Q: What does r2SCAN give for the (101̄1) facet of rhombohedral NdCo₁₂B₆ (neodymium cobalt boride) (R3̄m)?
A: The E_surf is 2.5 J m⁻².

Q: What does r2SCAN give for the cubic Fe-Sn compound Fe₃Sn₇(100) surface (Im3̄m)?
A: The E_surf is 0.6 J m⁻².

Task: estimate the r2SCAN result for the (211) facet of tetragonal CaLa₂Te₄ (calcium lanthanum telluride) (I4̄2d) (remark: perhaps lowered by a distortion).
Answer: E_surf 0.5 J m⁻²

Task: estimate the r2SCAN result for the tetragonal Co-Zn compound CoZn₃(001) surface (I4/mmm).
Answer: E_surf 1.5 J m⁻²

Q: What does r2SCAN+rVV10 give for the tetragonal Cs₂N₃Cl(201) surface (P4/mbm)?
A: The E_surf is 0.3 J m⁻².

Q: What does r2SCAN give for the (010) facet of monoclinic Ca₂MoO₅ (calcium molybdenum oxide) (C2) (remark: may be polar)?
A: The E_surf is 0.8 J m⁻².

Q: What does r2SCAN+rVV10 give for the trigonal Sr₂CN₂F₂(011̄3) surface (P3̄m1)?
A: The E_surf is 0.7 J m⁻².

Task: estimate the r2SCAN result for the monoclinic Zr-Cr-Mn compound ZrCrMn(011) surface (Pm).
Answer: E_surf 2.0 J m⁻²

Q: What does r2SCAN+U+rVV10 give for the (211) surface of Sr2Cu2O5 (Pna21) (remark: may be polar)?
A: The E_surf is 1.1 J m⁻².

Task: estimate the r2SCAN result for the (11-23) surface of CdAlSbTe (R3m).
Answer: E_surf 0.2 J m⁻²

Q: What does r2SCAN give for the (111) facet of orthorhombic CrMnB₂ (chromium manganese boride) (Amm2)?
A: The E_surf is 2.7 J m⁻².

Task: estimate the r2SCAN result for the (210) facet of monoclinic MnNiSi₂ (manganese nickel silicide) (P2₁).
Answer: E_surf 1.7 J m⁻²

Task: estimate the r2SCAN result for the (110) surface of ZnIn2SnP4 (I-42m).
Answer: E_surf 0.8 J m⁻²

Q: What does r2SCAN give for the (100) surface of Sc4Ir7Ge6 (Im-3m)?
A: The E_surf is 2.1 J m⁻².

Q: What does PBEsol give for the (001) surface of Y2O2(O2) (C2/m)?
A: The E_surf is 1.0 J m⁻².

Q: What does r2SCAN+rVV10 give for the (111) surface of Rb5TlSe4 (Pmmn)?
A: The E_surf is 0.3 J m⁻².